DFT results

When Ga2NAs (11-20) (space group P3m1) (3.6 Å film) is calculated with DFT-PBE, the surface formation energy is 0.0 J/m².
When tetragonal scheelite BiVO4 (space group I41/a) is calculated with DFT-PBE, the a-axis length is 5.168 Å, the cell length c is 11.76 Å, the volumetric mass density is 6.849 g/cc, the average nearest-neighbour interatomic distance is 1.859 Å and the shortest interatomic distance d_min is 1.741 Å. In the lab, it shows a = 5.147, c = 11.722 Å (tetragonal scheelite type). In the lab, BiVO4 (pucherite, Pbcn) shows a density of 6.57 g/cm³ (calculated from X-ray cell).